Computed values

GeSb2Se2Te2, neutral V_Ge in a sheet, 28-atom cell; r2SCAN+rVV10 (remark: doubtful); ionization potential (IP) 5.91 eV
HfZrSiGeO8 in I-4; DFT-LDA (remark: doubtful: it includes the strain energy of another functional's geometry); formation energy from the elements -3.20 eV/atom
NbW2Mo2 in Cm; SevenNet-l3i5 (machine-learned potential); bulk modulus B_0 259 GPa
CrOBr in Pmmn, 2D sheet, 1 layer; rev-vdW-DF2; E_vac − E_CBM 4.91 eV
Y2GeSiO7 in Cm, Cl_O (site 5 of 5), 1 in 21; HSE06@PBE; calculated widest band gap in the vicinity of the Fermi level 3.429 eV; calculated energy separation between the highest filled and lowest empty states 1.400 eV; net magnetic moment of the simulation cell (spin only) 1 μB; largest local spin magnetic moment μ_spin 0.174 μB
Nd2AlGaO6 in R-3; DFT (PBEsol); volumetric mass density 7.344 g/cm^3; nearest-neighbor distance averaged over all atoms 1.989 angstrom; cell length a 5.392 angstrom; c lattice constant 12.96 angstrom; mean separation ⟨d⟩ between aluminum and its 6 closest neighbors 1.891 angstrom; mean separation ⟨d⟩ between gallium and its 6 closest neighbors 1.963 angstrom
berndtite (SnS2) in P-3m1, 2D sheet, 4 layers; PBE+D3(BJ); nearest-neighbor distance averaged over all atoms 2.580 angstrom; thickness between the outermost atoms 20.43 angstrom; average layer-to-layer distance 5.823 angstrom
Ta2O5 in Pmmn, (010) surface, 13.0 Å film; DFT (PBEsol); nearest-neighbor distance averaged over all atoms 1.929 angstrom; slab thickness d between the centres of the outermost atoms 10.99 angstrom; smallest interatomic separation 1.879 angstrom
Y2CH2 in P-3m1, Si substituting for C, 1 in 6; LDA (VWN); electronic DOS in a window of about ±0.4 eV centered on the Fermi energy 0.267 states/eV per atom
double perovskite Sr2MgWO6 in I4/m, (100) surface, 8.3 Å film; DFT-LDA; E_vac − E_CBM 3.60 eV
VW2NbS8 in Pmm2, Cl substituting for S (site 3 of 4), 1 in 16; HSE06 hybrid DFT (remark: doubtful); net magnetic moment of the simulation cell (spin only) 3.014 μB; largest local spin magnetic moment μ_spin 1.269 μB
MgGeN2 in P3m1; PBE+D3(BJ) (remark: doubtful: it includes the strain energy of another functional's geometry); formation energy from the elements -0.56 eV/atom
ZnCd3O4 in P-43m; DFT (PBE); formation energy from the elements -1.09 eV/atom
Ti8C5 in R-3m, neutral C vacancy (site 3 of 3), 26-atom cell, C-rich; PET-OMat-S (machine-learned potential); defect formation enthalpy ΔH_f 1.90 eV
Hf2Zr2AuCu in C2/m, (100) surface, 5.6 Å film; DFT (PBEsol); γ_surf 2.51 J m⁻²
Hf2ZrTiO8 in I-4; DFT-LDA; mixing energy relative to Hf3TiO8 and Zr3TiO8 in the I-42m structure 0.161 meV atom⁻¹
SnSi3C4 in R3m; DFT (PBE); cell length a 3.225 angstrom; c lattice constant 31.79 angstrom
Cd2SSe in R-3m, (11-20) surface, 3.9 Å film; DFT (PBE); γ_surf 0.32 J m⁻²
Co6Pd in C2/m; PW91; calculated band gap 0.00 eV
SnSi7C8 in R3m; TPSS (remark: doubtful: it includes the strain energy of another functional's geometry); formation energy from the elements -0.16 eV/atom
AgAl in Pm, Ga substituting for Al (site 2 of 4), 1 in 16; DFT (PBEsol); electronic DOS in a window of about ±0.4 eV centered on the Fermi energy 0.306 states/eV per atom
SrAg4CdO4 in C2, neutral V_Ag (site 1 of 2), 30-atom cell; HSE06+D3(BJ); calculated widest band gap in the vicinity of the Fermi level 1.251 eV; calculated energy separation between the highest filled and lowest empty states 0.429 eV; net magnetic moment of the simulation cell (spin only) 0.999 μB; largest local spin magnetic moment μ_spin 0.224 μB
WPtPd in Imm2, (100) surface, 6.9 Å film; DFT (PBEsol); electronic DOS in a window of about ±0.2 eV centered on the Fermi energy 0.780 states/eV per atom
tetragonal SiS2 in I-42d, (110) surface, 11.4 Å film; HSE06 hybrid DFT; calculated E_g^dir 3.554 eV
NaHg2SI in P4/mmm; DFT (PBE); bulk modulus B_0 22 GPa
In2GaP3 in P3m1, neutral Ga_P (next to 1 Ga and 3 In), 24-atom cell, from the pure elements; DFT (PBE) (remark: doubtful: it includes the strain energy of another functional's geometry); defect formation enthalpy ΔH_f 2.02 eV
TaSiC2, thin (11-20)-oriented layer, about 10 Å thick (on the ordered crystal's own axes), with Zr for the outermost Ta; DFT (PBEsol); electronic DOS in a window of about ±0.2 eV centered on the Fermi energy 0.318 states/eV per atom
Zr2Hf2C3N in I4/mmm; PET-OMAD-S (machine-learned potential); formation energy from the elements -1.28 eV/atom
GeSiN2O in Cm, (010) surface, 7.5 Å film; DFT (PBEsol); nearest-neighbor distance averaged over all atoms 1.690 angstrom; slab thickness d between the centres of the outermost atoms 7.145 angstrom; smallest interatomic separation 1.624 angstrom
GaAlP2 in P3m1, (11-20) surface, 9.7 Å film; MACE-MPA-0 (machine-learned potential); γ_surf 0.74 J m⁻²
HfTiSi2 in P21/m, (010) surface, 7.4 Å film; optB88-vdW; electronic DOS in a window of about ±0.2 eV centered on the Fermi energy 0.591 states/eV per atom
BN in P-6m2, 2D sheet, 2 layers; r2SCAN+rVV10; energy of cleavage 0.40 J m⁻²